First-principles data

- AgPdGaO4 [Imma]: r2SCAN volume 11.9 Å^3/atom
- Ba8AuGa2 [C2/m, monoclinic]: r2SCAN volume 43.5 Å^3/atom